Simulation summary

Task: estimate the r2SCAN result for the (1 0 1) surface of Zr5Ru4Cu (P4/mmm, #123) (12.6 Å thin film).
Answer: surface formation energy 2.55 J m-2

Task: estimate the PBEsol result for the (11-20) surface of LiGeBiTe3 (P3m1, #156) (8.5 Å thin film).
Answer: surface formation energy 0.35 J m-2

Q: What does HSE12s give for the (1 0 0) surface of Zr3Cr2N5 (C2/m, #12) (13.1 Å thin film) (remark: doubtful: it includes the strain energy of another functional's geometry)?
A: The surface formation energy is 1.81 J m-2.

Q: What does r²SCAN+SOC give for the (1 1 0) surface of Ag4Cu3 (C2/m, #12) (10.9 Å thin film)?
A: The surface formation energy is 1.27 J m-2.

Task: estimate the WC result for the (10-11) surface of hexagonal Fe3Ge (6.0 Å thin film) (remark: doubtful: it includes the strain energy of another functional's geometry).
Answer: surface formation energy 2.73 J m-2

Task: estimate the MS0 result for the (1 0 0) surface of Ta2RuPt (I4/mmm, #139) (4.0 Å thin film) (remark: doubtful: it includes the strain energy of another functional's geometry).
Answer: surface formation energy 2.95 J m-2

Q: What does rigid-ion Morse (force field) give for the (1 1 0) surface of polar orthorhombic ZrO2 (3.6 Å thin film)?
A: The surface formation energy is 2.27 J m-2.
As measured, ZrO2 (monoclinic, P21/c) has a mean surface energy of 3.4 J/m² (surface enthalpy, anhydrous surface, averaged over facets, calorimetry on nanoparticles).

Q: What does HISS give for the (0 0 1) surface of IrPdSi2 (P21/m, #11) (12.1 Å thin film) (remark: doubtful: it includes the strain energy of another functional's geometry)?
A: The surface formation energy is 2.17 J m-2.

Q: What does HSE06 give for the (001) surface of Fe5Ni6Ge (Immm) (15.7 Å film) (remark: doubtful: it includes the strain energy of another functional's geometry)?
A: The surface formation energy is 2.25 J m-2.

Task: estimate the LDA result for the (0 0 1) surface of RbCdGeAs2 (P-1, #2) (12.2 Å thin film) (remark: doubtful: it includes the strain energy of another functional's geometry).
Answer: surface formation energy 0.68 J m-2

Task: estimate the BEEF-vdW result for the (1 0 0) surface of LaAuO3 (P21/m, #11) (15.3 Å thin film) (remark: doubtful: it includes the strain energy of another functional's geometry).
Answer: surface formation energy 0.65 J m-2

Task: estimate the PBEsol result for the (1 1 0) surface of Y5PdAl4 (P4/mmm, #123) (10.0 Å thin film).
Answer: surface formation energy 1.25 J m-2

Q: What does LDA give for the (11-20) surface of NiAuSnSb (P3m1, #156) (10.3 Å thin film) (remark: doubtful: it includes the strain energy of another functional's geometry)?
A: The surface formation energy is 1.14 J m-2.

Q: What does PET-OMat-S (machine-learned potential) give for the (0 1 0) surface of CaMg2S3 (Immm, #71) (10.8 Å thin film)?
A: The surface formation energy is 0.34 J m-2.

Q: What does r2SCAN give for the (1 1 0) surface of TiPdAu (I4mm, #107) (9.4 Å thin film)?
A: The surface formation energy is 1.57 J m-2.

Q: What does PBEsol give for the (1 1 0) surface of Cs2AgIrCl6 (Fm-3m, #225) (14.2 Å thin film)?
A: The surface formation energy is 0.26 J m-2.

Q: What does LDA give for the (1 1 0) surface of xenotime-type ScAsO4 (7.1 Å thin film)?
A: The surface formation energy is 1.08 J m-2.

Q: What does PBEsol give for the (1 0 1) surface of RhPt2 (I41/amd, #141) (7.6 Å thin film)?
A: The surface formation energy is 2.55 J m-2.

Task: estimate the HSE06 result for the (11-20) surface of LaAu2ZnAl2 (P-3m1, #164) (6.6 Å thin film) (remark: doubtful: it includes the strain energy of another functional's geometry).
Answer: surface formation energy 1.12 J m-2

Task: estimate the PBEsol result for the (1 0 0) surface of YAgS2 (C2, #5) (16.6 Å thin film).
Answer: surface formation energy 0.56 J m-2

Q: What does HSE06 give for the (11-20) surface of Ga3AlP2Sb2 (R3m, #160) (10.2 Å thin film) (remark: doubtful: it includes the strain energy of another functional's geometry)?
A: The surface formation energy is 0.52 J m-2.

Task: estimate the PET-OMat-S (machine-learned potential) result for the (1 1 0) surface of Ti2CoZn (P4/mmm, #123) (4.2 Å thin film).
Answer: surface formation energy 1.57 J m-2

Task: estimate the PBEsol result for the (1 0 0) surface of Ta2NbGa2 (P4/mbm, #127) (13.7 Å thin film).
Answer: surface formation energy 2.89 J m-2

Q: What does MACE-MPA-0 (machine-learned potential) give for the (1 0 0) surface of Y3CuO (Cmcm, #63) (5.3 Å thin film)?
A: The surface formation energy is 0.96 J m-2.

Task: estimate the LDA result for the (0 1 0) surface of MgBe2Se3 (Cc, #9) (17.3 Å thin film) (remark: doubtful: it includes the strain energy of another functional's geometry).
Answer: surface formation energy 0.62 J m-2

Task: estimate the HSE06 result for the (101) surface of Ta5Cu4Ge4 (I4/m) (6.9 Å film) (remark: doubtful: it includes the strain energy of another functional's geometry).
Answer: surface formation energy 2.34 J m-2

Task: estimate the HSEsol result for the (1 1 0) surface of Ru2IrSi3 (P4/mmm, #123) (4.2 Å thin film) (remark: doubtful: it includes the strain energy of another functional's geometry).
Answer: surface formation energy 1.77 J m-2

Task: estimate the HSE06 result for the (11-20) surface of PdAg (P-6m2) (7.0 Å film) (remark: doubtful: it includes the strain energy of another functional's geometry).
Answer: surface formation energy 1.19 J m-2

Task: estimate the HISS result for the (1 1 0) surface of Sc4ZrRu5 (P4/mmm, #123) (9.0 Å thin film) (remark: doubtful: it includes the strain energy of another functional's geometry).
Answer: surface formation energy 2.30 J m-2

Q: What does r2SCAN give for the (001) surface of SnSSe (F-43m) (10.6 Å film)?
A: The surface formation energy is 0.32 J m-2.

Task: estimate the r²SCAN+rVV10+SOC result for the (101) surface of Ba4CuZn (P4/mmm) (11.5 Å film) (remark: doubtful: it includes the strain energy of another functional's geometry).
Answer: surface formation energy 0.52 J m-2

Q: What does HSEsol+SOC give for the (11-20) surface of BaPt3 (R-3m, #166) (9.1 Å thin film) (remark: doubtful: it includes the strain energy of another functional's geometry)?
A: The surface formation energy is 1.44 J m-2.